Calculated properties

## Pd3AuZn4 (P4/mmm)
DFT (PBEsol) results
remark: without LO-TO splitting
highest zone-center phonon: 211 cm⁻¹

## RhCo4Ga5 (P4/mmm)
DFT (PBEsol) results
remark: without LO-TO splitting
highest zone-center phonon: 263 cm⁻¹